Formula & Symmetry & System & Method & Remark & Result & experimental value \\
\hline
FePtSi2 & P4/mmm & - & r2SCAN+SOC & - & near-Fermi-level density of states (DOS, window half-width ≈ 0.2 eV) 0.268 states/eV per atom; maximum spin magnetic moment on a single atom 1.713 Bohr magnetons; largest orbital moment magnitude on any atom 0.009 Bohr magnetons & - \\
fluorite-type cobalt disilicide & - & biaxial ε∥ = +3%, (110) plane & PBEsol & - & near-Fermi-level density of states (DOS, window half-width ≈ 0.2 eV) 0.363 states/eV per atom; mean Fermi speed 6.949 10⁵ m/s; ħω_p (directional average) 6.215 eV; bulk resistivity × MFP, directional mean 9.496 10⁻¹⁶ Ω m²; E_strain 19.61 meV/atom; direction-averaged in-plane stress σip (positive for tension) 7.330 GPa & unstrained CoSi2 (Fm-3m): plasma energy = 5.8 eV (optical) \\
V2AuCu & P4mm, no. 99 & - & PBEsol & without LO-TO splitting & ω_max(Γ) 258 1/cm & - \\
CuIn2AsSe2 & I-4m2, no. 119 & biaxial ε∥ = +3%, (001) plane & r2SCAN & - & strain along the (001) plane normal -3.908 % & - \\
PtPdPb4 & P4/mmm, no. 123 & - & HSE06 & - & E_f -0.28 eV/atom & - \\
NaNbF6 & Fm-3m & on the lattice of InNbF6 & HSE06 & - & computed energy gap 7.75 eV & - \\
NbSe2H & R3m, no. 160 & - & rVV10 & - & highest zone-center phonon frequency of the computed cell 1205 1/cm & - \\
PoCl & C2/m, no. 12 & biaxial ε∥ = +0.75%, (001) plane & LDA & doubtful: it relaxed to a cell whose proportions differ from the given one's by over 8% & E_strain 0.764 meV/atom; direction-averaged in-plane stress σip (positive for tension) 0.547 GPa & - \\
W2NbIr & Ama2 & - & GAM & - & near-Fermi-level density of states (DOS, window half-width ≈ 0.2 eV) 1.071 states/eV per atom & - \\
ZnTe & P6422 & +2.25% shear strain between [0001] and [1-100] & r2SCAN & - & E_strain 1.299 meV/atom; shear stress τ 0.714 GPa & - \\
LaSb2O4I & P4/mmm, no. 123 & - & HSE06 & - & mean atomic volume 18.3 A^3/atom & - \\
TaWSe3Te & P3m1, no. 156 & - & r2SCAN+D3(BJ) & - & lowest Γ-point phonon frequency excluding acoustic modes (imaginary reported as negative) 20.01 1/cm & - \\
Ba2CoGa & R3m & +1% uniaxial strain along [11-20] & HSE06 & - & mean atomic volume 35.7 A^3/atom & - \\
SiS2F5 & C2/m, no. 12 & - & HSE06+D3(BJ) & doubtful: it includes the strain energy of another functional's geometry & E_f -2.14 eV/atom & - \\
Ta2PtAl3 & R-3m, no. 166 & at the lattice parameters of Ta2CoAl3 & r2SCAN & - & ρλ figure of merit for c-axis transport 14.29 10⁻¹⁶ Ω m² & - \\
BeAg2I4 & I-42m, no. 121 & - & GFN1-xTB (tight binding) & - & effective mass of electrons 0.34 mₑ & - \\
L21 ScCo2Sn & - & - & optB86b-vdW & without LO-TO splitting & ω_max(Γ) 261 1/cm & - \\
CdI2-type silicon disulfide & P-3m1, no. 164 & -1% axial strain in the [11-20] direction & PET-OMat-S+D3(BJ) (machine-learned potential) & - & E_strain 1.017 meV/atom; stress along the uniaxial loading direction (positive for tension) -1.839 GPa & - \\
Ba2AgO4 & I4/mmm, no. 139 & - & r2SCAN & - & bulk resistivity at room temperature 28.0 μΩ cm & - \\
V2Os & P-3m1, no. 164 & - & r2SCAN+SOC & - & near-Fermi-level density of states (DOS, window half-width ≈ 0.2 eV) 0.499 states/eV per atom & - \\
ZrSn2S4Se2 & P3m1 & - & optB88-vdW & - & mean atomic volume 24.5 A^3/atom & - \\
CdTlP3O6 & R3, no. 146 & - & SevenNet-0 (machine-learned potential) & - & elastic constant C44 8.55 GPa; ν (Hill average) 0.351; longitudinal sound velocity vl (polycrystalline) 2.968 km s⁻¹; speed of sound (shear waves, polycrystal) 1.423 km s⁻¹; Debye characteristic temperature from elastic data 181.4 K & - \\
CdZn7S7Se & P3m1 & - & PBEsol & - & effective mass of electrons 0.15 mₑ & - \\
Ir3Mg & Cmmm, no. 65 & at the lattice parameters of Ir3Zn & PBEsol & - & near-Fermi-level density of states (DOS, window half-width ≈ 0.2 eV) 0.735 states/eV per atom; mean Fermi speed 5.193 10⁵ m/s; ħω_p (directional average) 7.174 eV; bulk resistivity × MFP, directional mean 6.533 10⁻¹⁶ Ω m² & - \\